Relaxed structures from a DFT study of Cu substituting for Si at the coincidence interface of B20 CoSi(001) with Ta-terminated WC-type TaN(0001)

They can include metastable forms and reference structures, such as a clean host or a free molecule. Learned potentials proposed many of the starting structures, and made any amorphous part.

A slab (Co80CuN63Si79Ta84, net moment 1.5 μB), relaxed in r2SCAN with the first 74 atoms held:
307
Lattice="8.7644 0 0 -4.3822 17.5288 0 0 0 33.45" pbc="T T F"
N 7.292 2.448 13.733
N 1.429 2.474 13.706
N 4.379 2.505 13.719
N -0.018 4.941 13.67
N 2.913 4.954 13.697
N 5.825 4.983 13.695
N -1.473 7.415 13.727
N 1.437 7.44 13.696
N 0.001 9.927 13.716
N 5.828 0.007 13.765
N 4.38 7.473 13.751
N 2.921 9.933 13.775
N 5.842 9.959 13.778
N -1.463 12.439 13.833
N 1.44 12.474 13.785
N 0.008 15.025 13.794
N -1.473 17.503 13.765
N 4.363 17.49 13.776
N 4.381 12.469 13.867
N -2.93 14.991 13.857
N 2.909 14.967 13.851
Ta 2.89 1.722 15.095
Ta 7.297 4.138 15.067
Ta 2.886 6.648 15.109
Ta -1.422 9.074 15.103
Ta 0.023 1.628 15.238
Ta 1.437 4.118 15.25
Ta 4.364 4.226 15.189
Ta 0.008 6.552 15.202
Ta 2.894 11.606 15.223
Ta -1.439 14.159 15.224
Ta -0.01 16.723 15.237
Ta 2.881 16.682 15.194
Ta 5.803 1.726 15.277
Ta 5.821 6.644 15.283
Ta 1.441 9.048 15.258
Ta 4.381 9.159 15.267
Ta 0.008 11.543 15.253
Ta 1.414 14.095 15.29
Ta 5.857 11.592 15.386
Ta 4.412 14.145 15.418
Ta -2.922 16.674 15.365
Co 3.571 2.941 17.19
Co 7.95 3.071 17.195
Co 3.635 7.631 17.232
Co -0.873 7.708 17.216
Si 7.155 0.812 17.318
Si 2.756 5.24 17.264
Si 7.116 5.425 17.272
Si 2.671 0.666 17.35
Si 2.774 9.882 17.358
Si -1.777 9.964 17.398
Co 3.743 12.031 17.443
Co -0.918 12.128 17.419
Co -0.904 16.055 17.429
Co 3.705 16.214 17.409
Si 2.769 14.113 17.507
Si 1.381 12.011 17.594
Si -1.949 14.087 17.613
Si 1.373 16.198 17.593
Si 1.377 7.549 17.685
Si 1.378 2.992 17.815
Si 5.741 3.105 17.772
Co 0.522 5.383 17.993
Co 4.878 5.384 18.036
Si 5.742 7.591 17.963
Co 0.504 9.844 18.002
Co 4.888 0.867 18.053
Co 0.491 0.895 18.177
Co 0.541 14.1 18.211
Si -3.023 16.18 18.212
Co 4.858 9.792 18.264
Si 5.747 11.91 18.281
Co 4.791 14.097 18.467
Cu 4.373 17.43 4.585
Ta -0.011 1.635 6.513
Ta 2.91 1.607 6.51
Ta 5.832 1.607 6.511
Ta 1.451 4.125 6.502
Ta 4.372 4.117 6.499
Ta 7.292 4.125 6.501
Ta -0.01 6.642 6.504
Ta 2.912 6.641 6.502
Ta 5.832 6.641 6.504
Ta -1.47 9.152 6.528
Ta 1.451 9.152 6.527
Ta 4.373 9.151 6.533
Ta -2.908 16.617 6.548
Ta 2.888 16.618 6.546
Ta -0.009 11.648 6.551
Ta 2.917 11.649 6.558
Ta 5.83 11.649 6.561
Ta -1.47 14.136 6.57
Ta 1.451 14.136 6.567
Ta 4.373 14.142 6.564
Ta -0.01 16.63 6.553
N 4.371 2.448 7.975
N 1.455 2.457 7.981
N 7.287 2.457 7.981
N -0.011 4.965 7.969
N 2.912 4.964 7.968
N 5.831 4.964 7.969
N -1.472 7.474 7.981
N 1.451 7.474 7.98
N 4.373 7.475 7.984
N -0.009 9.978 8.008
N 2.914 9.979 8.013
N 5.832 9.98 8.014
N -1.471 12.474 8.039
N 1.453 12.473 8.036
N 4.374 12.479 8.038
N -2.929 14.963 8.043
N -0.01 14.968 8.04
N 2.91 14.962 8.041
N -1.465 17.471 8.014
N 1.444 17.472 8.014
N 4.372 17.471 8.001
Ta -0.011 1.618 9.406
Ta 2.91 1.62 9.405
Ta 5.832 1.619 9.407
Ta 1.45 4.127 9.387
Ta 4.371 4.128 9.385
Ta 7.292 4.127 9.385
Ta -0.01 6.635 9.39
Ta 2.912 6.636 9.391
Ta 5.832 6.636 9.394
Ta -1.471 9.141 9.416
Ta 1.453 9.141 9.416
Ta 4.374 9.143 9.424
Ta -0.009 11.643 9.447
Ta -2.933 16.643 9.446
Ta -0.01 16.644 9.444
Ta 2.913 16.643 9.442
Ta 2.914 11.644 9.454
Ta 5.834 11.645 9.459
Ta -1.471 14.143 9.467
Ta 1.452 14.143 9.463
Ta 4.374 14.143 9.473
N 7.291 2.449 10.848
N 1.445 2.458 10.847
N 4.374 2.459 10.847
N -0.008 4.96 10.831
N 2.909 4.961 10.832
N 5.829 4.967 10.833
N -1.474 7.462 10.847
N 1.449 7.468 10.845
N 4.375 7.471 10.854
N -0.004 9.97 10.874
N 2.915 9.971 10.885
N 5.831 9.977 10.889
N -1.473 12.473 10.919
N 1.454 12.476 10.91
N 4.378 12.478 10.93
N -2.934 14.976 10.93
N -0.009 14.977 10.916
N 2.916 14.972 10.922
N -1.476 17.476 10.885
N 1.451 17.483 10.885
N 4.374 17.476 10.889
Ta -0.015 1.62 12.308
Ta 2.909 1.628 12.286
Ta 5.83 1.631 12.314
Ta 1.448 4.129 12.283
Ta 4.371 4.137 12.278
Ta 7.288 4.126 12.259
Ta -0.012 6.624 12.279
Ta 2.912 6.63 12.274
Ta 5.829 6.634 12.301
Ta -1.472 9.127 12.297
Ta 1.456 9.131 12.316
Ta 4.377 9.137 12.333
Ta -0.007 11.636 12.345
Ta 2.911 16.648 12.344
Ta -0.01 16.66 12.341
Ta 2.917 11.637 12.357
Ta 5.835 11.64 12.388
Ta -1.467 14.144 12.376
Ta 1.453 14.146 12.371
Ta 4.375 14.142 12.41
Ta -2.934 16.648 12.37
Co 2.651 4.345 19.347
Co 7.03 4.379 19.323
Si 3.557 2.197 19.444
Si 7.903 2.224 19.431
Si 3.536 6.637 19.415
Si -0.825 6.657 19.399
Co -1.706 8.826 19.429
Co 2.615 8.78 19.383
Co 2.617 17.487 19.429
Si -0.798 11.048 19.534
Co -1.687 17.509 19.52
Si 3.514 11.03 19.579
Co 2.607 13.118 19.56
Si -0.814 15.354 19.625
Si 3.487 15.406 19.641
Co -1.708 13.162 19.664
Si 0.516 4.424 20.172
Si 4.903 4.423 20.194
Si 0.512 8.82 20.214
Si 0.509 0.04 20.332
Si 4.907 0.028 20.293
Co 5.782 2.166 20.305
Co 1.403 6.552 20.288
Co 5.794 6.569 20.282
Si 4.908 8.809 20.308
Co 1.403 2.165 20.351
Co 1.396 10.924 20.434
Si 0.52 13.182 20.377
Co 5.797 10.948 20.45
Si 4.896 13.186 20.496
Co -2.972 15.339 20.516
Co 1.391 15.306 20.485
Co -0.775 3.114 21.566
Co 3.606 3.114 21.588
Si 2.711 5.235 21.62
Si 7.098 5.247 21.607
Co -0.777 7.483 21.577
Co 3.587 7.473 21.585
Si 2.724 0.88 21.72
Si 7.078 0.885 21.684
Si -1.647 9.617 21.699
Si 2.714 9.598 21.707
Co -0.771 11.857 21.726
Co 3.563 11.852 21.728
Co -0.768 16.278 21.738
Co 3.577 16.288 21.716
Si -1.662 14.02 21.826
Si 2.704 14.007 21.802
Si 1.342 3.068 22.476
Si 5.723 3.051 22.468
Co 0.464 5.287 22.499
Co 4.849 5.291 22.5
Si 1.35 7.425 22.453
Si 5.733 7.419 22.455
Co 0.462 0.939 22.559
Co 4.851 0.912 22.595
Co 0.471 9.665 22.568
Co 4.855 9.658 22.58
Si 1.344 11.801 22.582
Si 5.728 11.801 22.59
Si -3.055 16.215 22.597
Si 1.339 16.207 22.589
Co 0.476 14.056 22.668
Co 4.836 14.054 22.667
Co 7.05 0.009 23.82
Co 2.664 4.365 23.786
Co 7.041 4.37 23.753
Co -1.729 8.724 23.812
Co 2.65 8.727 23.834
Si 3.552 2.24 23.907
Si 7.914 2.216 23.942
Si -0.831 6.597 23.867
Si 3.549 6.598 23.87
Co -1.73 13.115 23.921
Co 2.643 13.118 23.92
Co -1.732 17.523 23.883
Si -0.835 10.965 23.958
Si 3.541 10.96 23.964
Si -0.84 15.383 23.988
Si 3.547 15.394 23.999
Co 1.421 2.202 24.728
Co 5.791 2.223 24.704
Si 0.537 4.432 24.677
Si 4.919 4.427 24.676
Co 1.416 6.574 24.684
Co 5.797 6.574 24.684
Si 0.535 8.792 24.716
Si 4.918 8.79 24.723
Si 0.475 0.063 24.762
Si 4.997 0.063 24.8
Co 1.405 10.944 24.783
Co 5.796 10.929 24.769
Si 0.519 13.172 24.8
Si 4.905 13.178 24.796
Co -2.973 15.348 24.795
Co 1.42 15.317 24.793
Co 3.559 3.141 26.005
Co 7.942 3.219 25.975
Co -0.832 7.506 25.977
Co 3.553 7.499 25.981
Co -0.845 11.859 26.063
Co 3.546 11.867 26.064
Co -0.82 16.294 26.06
Co 3.52 16.273 26.105
Si 2.671 5.276 26.25
Si 2.713 0.917 26.323
Si 7.052 5.31 26.266
Si -1.706 9.627 26.3
Si 2.68 9.628 26.295
Si -1.714 14.033 26.333
Si 2.656 14.018 26.375
Co 0.496 0.937 26.839
Si 5.746 3.171 26.816
Co 4.861 5.338 26.804
Co 0.487 5.355 26.808
Co 4.947 0.968 26.856
Si 1.308 3.164 26.882
Si 1.318 7.492 26.873
Si 5.694 7.483 26.88
Co 0.488 9.688 26.866
Co 4.873 9.681 26.881
Si 1.307 11.876 26.941
Si 5.684 11.866 26.943
Co 0.46 14.07 26.905
Co 4.862 14.09 26.911
Si -3.068 16.269 26.939
Si 1.313 16.223 26.972

A slab (Co80CuN63Si79Ta84, net moment 0.1 μB), relaxed in r2SCAN with the first 74 atoms held:
307
Lattice="8.7644 0 0 -4.3822 17.5288 0 0 0 33.45" pbc="T T F"
N 7.292 2.448 13.733
N 1.429 2.474 13.706
N 4.379 2.505 13.719
N -0.018 4.941 13.67
N 2.913 4.954 13.697
N 5.825 4.983 13.695
N -1.473 7.415 13.727
N 1.437 7.44 13.696
N 0.001 9.927 13.716
N 5.828 0.007 13.765
N 4.38 7.473 13.751
N 2.921 9.933 13.775
N 5.842 9.959 13.778
N -1.463 12.439 13.833
N 1.44 12.474 13.785
N 0.008 15.025 13.794
N -1.473 17.503 13.765
N 4.363 17.49 13.776
N 4.381 12.469 13.867
N -2.93 14.991 13.857
N 2.909 14.967 13.851
Ta 2.89 1.722 15.095
Ta 7.297 4.138 15.067
Ta 2.886 6.648 15.109
Ta -1.422 9.074 15.103
Ta 0.023 1.628 15.238
Ta 1.437 4.118 15.25
Ta 4.364 4.226 15.189
Ta 0.008 6.552 15.202
Ta 2.894 11.606 15.223
Ta -1.439 14.159 15.224
Ta -0.01 16.723 15.237
Ta 2.881 16.682 15.194
Ta 5.803 1.726 15.277
Ta 5.821 6.644 15.283
Ta 1.441 9.048 15.258
Ta 4.381 9.159 15.267
Ta 0.008 11.543 15.253
Ta 1.414 14.095 15.29
Ta 5.857 11.592 15.386
Ta 4.412 14.145 15.418
Ta -2.922 16.674 15.365
Co 3.571 2.941 17.19
Co 7.95 3.071 17.195
Co 3.635 7.631 17.232
Co -0.873 7.708 17.216
Si 7.155 0.812 17.318
Si 2.756 5.24 17.264
Si 7.116 5.425 17.272
Si 2.671 0.666 17.35
Si 2.774 9.882 17.358
Si -1.777 9.964 17.398
Co 3.743 12.031 17.443
Co -0.918 12.128 17.419
Co -0.904 16.055 17.429
Co 3.705 16.214 17.409
Si 2.769 14.113 17.507
Si 1.381 12.011 17.594
Si -1.949 14.087 17.613
Si 1.373 16.198 17.593
Si 1.377 7.549 17.685
Si 1.378 2.992 17.815
Si 5.741 3.105 17.772
Co 0.522 5.383 17.993
Co 4.878 5.384 18.036
Si 5.742 7.591 17.963
Co 0.504 9.844 18.002
Co 4.888 0.867 18.053
Co 0.491 0.895 18.177
Co 0.541 14.1 18.211
Si -3.023 16.18 18.212
Co 4.858 9.792 18.264
Si 5.747 11.91 18.281
Co 4.791 14.097 18.467
Ta -0.011 1.605 6.521
Ta 2.911 1.606 6.519
Ta 5.832 1.606 6.52
Ta 1.45 4.12 6.5
Ta 4.372 4.12 6.501
Ta 7.293 4.12 6.5
Ta -0.01 6.638 6.503
Ta 2.912 6.638 6.505
Ta 5.832 6.639 6.506
Ta -1.471 9.15 6.527
Ta 1.452 9.15 6.526
Ta 4.373 9.15 6.531
Ta -0.01 16.633 6.549
Ta -0.009 11.65 6.553
Ta 2.914 11.65 6.557
Ta 5.833 11.65 6.559
Ta -1.471 14.141 6.567
Ta 1.452 14.141 6.565
Ta 4.373 14.141 6.571
Ta -2.932 16.632 6.553
Ta 2.912 16.632 6.551
N 1.449 2.449 7.983
N 4.372 2.449 7.983
N 7.293 2.448 7.983
N -0.011 4.961 7.968
N 2.911 4.962 7.969
N 5.832 4.962 7.97
N -1.471 7.473 7.981
N 1.451 7.473 7.98
N 4.373 7.474 7.984
N -0.009 9.979 8.008
N 2.914 9.98 8.012
N 5.833 9.98 8.014
N -1.471 12.477 8.037
N 1.453 12.477 8.035
N 4.374 12.478 8.041
N -2.932 14.971 8.042
N -0.01 14.971 8.037
N 2.914 14.971 8.04
N -1.472 17.47 8.013
N 1.451 17.47 8.013
N 4.372 17.469 8.016
Ta -0.011 1.618 9.41
Ta 2.91 1.619 9.406
Ta 5.832 1.619 9.409
Ta 1.45 4.126 9.386
Ta 4.371 4.127 9.386
Ta 7.293 4.126 9.384
Ta -0.01 6.635 9.389
Ta 2.912 6.636 9.391
Ta 5.832 6.636 9.394
Ta -1.47 9.142 9.415
Ta 1.452 9.142 9.416
Ta 4.373 9.143 9.423
Ta -0.009 11.644 9.446
Ta -2.932 16.642 9.449
Ta -0.01 16.644 9.441
Ta 2.912 16.643 9.445
Ta 2.914 11.645 9.453
Ta 5.834 11.645 9.458
Ta -1.471 14.144 9.465
Ta 1.452 14.144 9.46
Ta 4.374 14.143 9.473
N 7.291 2.449 10.849
N 1.445 2.458 10.848
N 4.374 2.459 10.848
N -0.008 4.959 10.83
N 2.909 4.96 10.833
N 5.829 4.967 10.833
N -1.474 7.462 10.847
N 1.449 7.468 10.844
N 4.375 7.471 10.854
N -0.005 9.97 10.874
N 2.915 9.971 10.885
N 5.831 9.977 10.888
N -1.473 12.474 10.918
N 1.454 12.477 10.909
N 4.378 12.478 10.93
N -2.933 14.976 10.931
N -0.009 14.978 10.913
N 2.916 14.972 10.923
N -1.475 17.476 10.885
N 1.45 17.483 10.885
N 4.374 17.475 10.892
Ta -0.015 1.62 12.31
Ta 2.909 1.627 12.287
Ta 5.83 1.63 12.315
Ta 1.448 4.129 12.283
Ta 4.371 4.137 12.278
Ta 7.288 4.126 12.259
Ta -0.012 6.624 12.279
Ta 2.912 6.63 12.274
Ta 5.829 6.634 12.3
Ta -1.472 9.127 12.297
Ta 1.456 9.131 12.315
Ta 4.377 9.137 12.333
Ta -0.007 11.636 12.345
Ta 2.91 16.648 12.345
Ta -0.01 16.66 12.341
Ta 2.917 11.637 12.357
Ta 5.835 11.64 12.387
Ta -1.467 14.144 12.376
Ta 1.453 14.145 12.37
Ta 4.375 14.142 12.411
Ta -2.934 16.648 12.371
Co 2.651 4.354 19.347
Co 7.028 4.378 19.321
Si 3.552 2.196 19.442
Si 7.908 2.224 19.435
Si 3.536 6.638 19.415
Si -0.828 6.655 19.397
Co -1.705 8.826 19.43
Co 2.614 8.777 19.383
Co 2.619 17.489 19.43
Si -0.797 11.05 19.534
Co -1.688 17.502 19.52
Si 3.516 11.031 19.578
Co 2.609 13.118 19.56
Si -0.811 15.353 19.626
Si 3.487 15.407 19.642
Co -1.706 13.164 19.663
Si 0.513 4.415 20.174
Si 4.902 4.424 20.192
Si 0.513 8.825 20.212
Si 0.51 0.048 20.342
Si 4.907 0.027 20.294
Co 1.407 2.17 20.334
Co 5.783 2.163 20.302
Co 1.397 6.55 20.292
Co 5.795 6.569 20.283
Si 4.91 8.81 20.308
Co 1.4 10.925 20.431
Co 5.799 10.948 20.449
Si 0.522 13.183 20.377
Si 4.899 13.185 20.494
Co -2.971 15.339 20.519
Co 1.389 15.306 20.486
Co 3.6 3.117 21.58
Co 7.97 3.115 21.566
Si 2.713 5.238 21.616
Si 7.095 5.243 21.608
Co -0.767 7.483 21.574
Co 3.587 7.476 21.583
Si 2.706 0.88 21.721
Si 7.082 0.882 21.693
Si -1.642 9.621 21.697
Si 2.716 9.599 21.706
Co -0.767 11.858 21.726
Co 3.566 11.851 21.726
Co -0.776 16.277 21.738
Co 3.583 16.279 21.717
Si -1.658 14.02 21.826
Si 2.708 14.009 21.801
Si 1.331 3.059 22.464
Si 5.721 3.06 22.459
Co 0.468 5.301 22.485
Co 4.849 5.297 22.495
Si 1.355 7.43 22.46
Si 5.733 7.42 22.456
Co 0.457 0.931 22.585
Co 4.843 0.911 22.577
Co 0.474 9.663 22.569
Co 4.859 9.658 22.578
Si 1.349 11.801 22.581
Si 5.735 11.8 22.589
Si -3.059 16.221 22.606
Si 1.335 16.207 22.584
Co 4.846 14.049 22.666
Co 0.48 14.053 22.668
Co 2.648 4.371 23.773
Co 7.043 4.383 23.765
Co -1.721 8.722 23.804
Co 2.658 8.73 23.835
Co 2.66 17.514 23.833
Co 2.649 -0.001 23.89
Si 7.906 2.231 23.932
Si 3.541 2.252 23.885
Si -0.825 6.597 23.871
Si 3.55 6.601 23.868
Co -1.719 13.115 23.923
Co 2.651 13.114 23.918
Si -0.824 10.967 23.958
Si 3.55 10.958 23.962
Si -0.836 15.384 23.985
Si 3.553 15.38 23.987
Co 1.416 2.21 24.735
Co 5.753 2.252 24.672
Si 0.534 4.443 24.674
Si 4.917 4.437 24.671
Co 1.419 6.579 24.69
Co 5.798 6.578 24.688
Si 0.542 8.794 24.717
Si 4.925 8.789 24.723
Si 0.469 0.077 24.809
Si 4.963 0.086 24.794
Co 1.414 10.945 24.783
Co 5.809 10.924 24.767
Si 0.533 13.179 24.802
Si 4.918 13.171 24.796
Co -2.963 15.341 24.804
Co 1.427 15.325 24.792
Co 3.56 3.165 25.981
Co 7.956 3.22 25.984
Co -0.825 7.511 25.978
Co 3.562 7.497 25.984
Co -0.824 11.862 26.063
Co 3.562 11.858 26.06
Co 3.576 16.182 26.093
Co -0.802 16.284 26.056
Cu 7.086 0.895 26.237
Si 2.711 0.916 26.258
Si 2.679 5.286 26.25
Si 7.06 5.307 26.25
Si -1.697 9.63 26.309
Si 2.689 9.625 26.292
Si -1.681 14.033 26.329
Si 2.689 14.003 26.351
Si 5.736 3.129 26.829
Co 4.876 5.329 26.812
Co 0.493 5.362 26.813
Co 0.605 0.975 26.93
Co 4.819 0.991 26.922
Si 1.329 3.184 26.89
Si 1.326 7.496 26.879
Si 5.703 7.481 26.883
Co 0.498 9.694 26.866
Co 4.881 9.677 26.879
Si 1.325 11.883 26.941
Si 5.702 11.851 26.945
Co 0.501 14.1 26.905
Co 4.9 14.065 26.919
Si 1.355 16.301 26.934
Si -3.047 16.265 26.951

A slab (Co80CuN63Si79Ta84, net moment 0.5 μB), relaxed in r2SCAN with the first 74 atoms held:
307
Lattice="8.7644 0 0 -4.3822 17.5288 0 0 0 33.45" pbc="T T F"
N 7.292 2.448 13.733
N 1.429 2.474 13.706
N 4.379 2.505 13.719
N -0.018 4.941 13.67
N 2.913 4.954 13.697
N 5.825 4.983 13.695
N -1.473 7.415 13.727
N 1.437 7.44 13.696
N 0.001 9.927 13.716
N 5.828 0.007 13.765
N 4.38 7.473 13.751
N 2.921 9.933 13.775
N 5.842 9.959 13.778
N -1.463 12.439 13.833
N 1.44 12.474 13.785
N 0.008 15.025 13.794
N -1.473 17.503 13.765
N 4.363 17.49 13.776
N 4.381 12.469 13.867
N -2.93 14.991 13.857
N 2.909 14.967 13.851
Ta 2.89 1.722 15.095
Ta 7.297 4.138 15.067
Ta 2.886 6.648 15.109
Ta -1.422 9.074 15.103
Ta 0.023 1.628 15.238
Ta 1.437 4.118 15.25
Ta 4.364 4.226 15.189
Ta 0.008 6.552 15.202
Ta 2.894 11.606 15.223
Ta -1.439 14.159 15.224
Ta -0.01 16.723 15.237
Ta 2.881 16.682 15.194
Ta 5.803 1.726 15.277
Ta 5.821 6.644 15.283
Ta 1.441 9.048 15.258
Ta 4.381 9.159 15.267
Ta 0.008 11.543 15.253
Ta 1.414 14.095 15.29
Ta 5.857 11.592 15.386
Ta 4.412 14.145 15.418
Ta -2.922 16.674 15.365
Co 3.571 2.941 17.19
Co 7.95 3.071 17.195
Co 3.635 7.631 17.232
Co -0.873 7.708 17.216
Si 7.155 0.812 17.318
Si 2.756 5.24 17.264
Si 7.116 5.425 17.272
Si 2.671 0.666 17.35
Si 2.774 9.882 17.358
Si -1.777 9.964 17.398
Co 3.743 12.031 17.443
Co -0.918 12.128 17.419
Co -0.904 16.055 17.429
Co 3.705 16.214 17.409
Si 2.769 14.113 17.507
Si 1.381 12.011 17.594
Si -1.949 14.087 17.613
Si 1.373 16.198 17.593
Si 1.377 7.549 17.685
Si 1.378 2.992 17.815
Si 5.741 3.105 17.772
Co 0.522 5.383 17.993
Co 4.878 5.384 18.036
Si 5.742 7.591 17.963
Co 0.504 9.844 18.002
Co 4.888 0.867 18.053
Co 0.491 0.895 18.177
Co 0.541 14.1 18.211
Si -3.023 16.18 18.212
Co 4.858 9.792 18.264
Si 5.747 11.91 18.281
Co 4.791 14.097 18.467
Ta -0.011 1.605 6.521
Ta 2.911 1.606 6.519
Ta 5.832 1.606 6.52
Ta 1.45 4.12 6.5
Ta 4.372 4.12 6.501
Ta 7.293 4.12 6.5
Ta -0.01 6.638 6.503
Ta 2.912 6.639 6.505
Ta 5.832 6.639 6.506
Ta 1.452 9.15 6.526
Ta -1.471 9.15 6.527
Ta 4.373 9.15 6.531
Ta -0.01 16.633 6.549
Ta 5.833 11.65 6.559
Ta -0.009 11.65 6.553
Ta 2.914 11.65 6.557
Ta -1.471 14.141 6.567
Ta 1.452 14.142 6.565
Ta 4.373 14.141 6.571
Ta -2.932 16.632 6.553
Ta 2.912 16.632 6.551
N 1.449 2.449 7.983
N 4.372 2.449 7.983
N 7.293 2.448 7.983
N -0.011 4.961 7.968
N 2.911 4.962 7.969
N 5.832 4.962 7.97
N -1.471 7.473 7.981
N 1.451 7.473 7.98
N 4.373 7.474 7.984
N -0.009 9.979 8.008
N 2.914 9.98 8.012
N 5.833 9.98 8.014
N -1.471 12.477 8.037
N 1.453 12.477 8.035
N 4.374 12.478 8.041
N -2.932 14.971 8.042
N -0.01 14.971 8.037
N 2.914 14.971 8.04
N -1.472 17.47 8.013
N 1.451 17.47 8.013
N 4.372 17.469 8.016
Ta -0.011 1.618 9.41
Ta 2.91 1.619 9.406
Ta 5.832 1.619 9.409
Ta 1.45 4.126 9.386
Ta 4.371 4.127 9.386
Ta 7.293 4.126 9.384
Ta -0.01 6.635 9.389
Ta 2.912 6.636 9.391
Ta 5.832 6.636 9.394
Ta -1.47 9.142 9.415
Ta 1.452 9.142 9.416
Ta 4.373 9.143 9.423
Ta -0.009 11.644 9.446
Ta -2.932 16.642 9.449
Ta -0.01 16.644 9.441
Ta 2.912 16.643 9.445
Ta 2.914 11.645 9.453
Ta 5.834 11.645 9.458
Ta -1.471 14.144 9.465
Ta 1.452 14.144 9.46
Ta 4.374 14.143 9.473
N 7.291 2.449 10.849
N 1.445 2.458 10.848
N 4.374 2.459 10.848
N -0.008 4.959 10.83
N 2.909 4.96 10.833
N 5.829 4.967 10.833
N -1.474 7.462 10.847
N 1.449 7.468 10.844
N 4.375 7.471 10.854
N -0.005 9.97 10.874
N 2.915 9.971 10.885
N 5.831 9.977 10.888
N -1.473 12.474 10.918
N 1.453 12.477 10.909
N 4.378 12.478 10.93
N -2.933 14.976 10.931
N -0.009 14.978 10.913
N 2.916 14.972 10.923
N -1.475 17.476 10.885
N 1.45 17.483 10.885
N 4.374 17.475 10.892
Ta -0.015 1.62 12.31
Ta 2.909 1.627 12.287
Ta 5.83 1.631 12.315
Ta 1.448 4.129 12.283
Ta 4.371 4.137 12.278
Ta 7.288 4.126 12.259
Ta -0.012 6.624 12.279
Ta 2.912 6.63 12.274
Ta 5.829 6.634 12.3
Ta -1.472 9.127 12.297
Ta 1.456 9.131 12.315
Ta 4.377 9.137 12.333
Ta -0.007 11.636 12.345
Ta 2.91 16.648 12.345
Ta -0.01 16.66 12.341
Ta 2.917 11.637 12.357
Ta 5.835 11.64 12.387
Ta -1.467 14.144 12.375
Ta 1.453 14.145 12.37
Ta 4.375 14.142 12.411
Ta -2.934 16.648 12.371
Co 2.655 4.356 19.345
Co 7.029 4.379 19.318
Si 3.552 2.195 19.436
Si 7.91 2.224 19.431
Si 3.536 6.641 19.412
Si -0.825 6.658 19.396
Co -1.701 8.827 19.433
Co 2.611 8.78 19.384
Co 2.617 17.485 19.427
Si -0.799 11.051 19.538
Co -1.683 17.501 19.517
Si 3.518 11.03 19.582
Co 2.608 13.116 19.562
Si -0.813 15.351 19.628
Si 3.484 15.403 19.646
Co -1.71 13.167 19.662
Si 0.516 4.417 20.169
Si 4.904 4.427 20.188
Si 0.513 8.829 20.218
Si 0.51 0.042 20.336
Si 4.906 0.019 20.292
Co 1.41 2.174 20.322
Co 5.783 2.162 20.293
Co 1.399 6.554 20.29
Co 5.796 6.572 20.28
Si 4.911 8.814 20.308
Co 1.404 10.931 20.437
Si 0.52 13.18 20.376
Co 5.8 10.95 20.459
Si 4.897 13.186 20.499
Co -2.978 15.337 20.511
Co 1.387 15.296 20.496
Co 3.608 3.117 21.572
Co 7.965 3.118 21.556
Si 2.719 5.241 21.61
Si 7.097 5.245 21.604
Co -0.769 7.481 21.574
Co 3.591 7.478 21.583
Si 2.715 0.879 21.698
Si 7.077 0.877 21.686
Si -1.644 9.619 21.706
Si 2.711 9.6 21.711
Co -0.76 11.87 21.732
Co 3.553 11.857 21.732
Co -0.77 16.267 21.741
Co 3.564 16.282 21.721
Si -1.662 14.028 21.825
Si 2.699 14.008 21.821
Si 1.339 3.065 22.44
Si 5.728 3.063 22.446
Co 0.473 5.298 22.48
Co 4.856 5.295 22.491
Si 1.356 7.427 22.459
Si 5.735 7.419 22.458
Co 0.46 0.931 22.558
Co 4.853 0.925 22.564
Co 0.474 9.652 22.578
Co 4.851 9.655 22.581
Si 1.345 11.797 22.605
Si 5.721 11.797 22.59
Si -3.064 16.217 22.59
Si 1.333 16.211 22.595
Co 4.835 14.043 22.672
Co 0.467 14.054 22.705
Co 2.656 4.369 23.765
Co 7.043 4.373 23.767
Co -1.717 8.711 23.813
Co 2.666 8.72 23.836
Co 2.655 0.015 23.851
Co 7.028 0.011 23.869
Si 7.923 2.249 23.874
Si 3.545 2.25 23.877
Si -0.823 6.59 23.863
Si 3.557 6.596 23.867
Co -1.72 13.091 23.885
Si -0.818 10.958 23.962
Si 3.55 10.969 23.97
Co 2.625 13.129 23.953
Si -0.871 15.365 24.036
Si 3.534 15.392 23.981
Si 0.516 0.075 24.738
Si 4.906 0.086 24.747
Co 1.41 2.22 24.695
Co 5.797 2.226 24.701
Si 0.533 4.43 24.666
Si 4.921 4.435 24.669
Co 1.422 6.56 24.689
Co 5.805 6.568 24.691
Si 0.549 8.776 24.721
Si 4.927 8.786 24.722
Co 1.422 10.927 24.8
Co 5.814 10.921 24.769
Si 4.962 13.21 24.833
Co 1.413 15.342 24.823
Co -3.024 15.403 24.768
Si 0.478 13.19 24.873
Co 3.554 3.163 25.966
Co 7.937 3.154 25.968
Co -0.814 7.476 25.978
Co 3.57 7.485 25.985
Co -0.795 11.746 26.087
Co 3.586 11.863 26.058
Co 3.544 16.32 26.064
Co -0.812 16.379 26.063
Si 7.063 5.274 26.246
Si 7.056 0.938 26.282
Si 2.674 0.961 26.282
Si 2.68 5.28 26.252
Si -1.681 9.584 26.291
Si 2.709 9.62 26.297
Cu -1.651 14.011 26.266
Si 2.72 14.03 26.314
Co 0.493 5.322 26.812
Co 4.878 5.336 26.812
Co 0.487 0.987 26.851
Co 4.872 1.022 26.857
Si 1.316 3.143 26.861
Si 5.701 3.16 26.867
Si 1.337 7.46 26.878
Si 5.709 7.48 26.88
Co 0.523 9.645 26.876
Co 4.903 9.693 26.863
Si 5.747 11.901 26.926
Si -3.042 16.301 26.898
Si 1.346 11.848 26.963
Co 0.618 14.111 26.997
Co 4.833 14.132 26.956
Si 1.318 16.351 26.965
